Sc2FeCuCo4C2 (I4/mmm) was studied in HSE06 (remark: doubtful: the cell and its end members may not have kept one structure), where its ΔH_mix relative to ScFeCo2C (P4/mmm) and ScCuCo2C (P4/mmm) equals 210.9 meV/atom.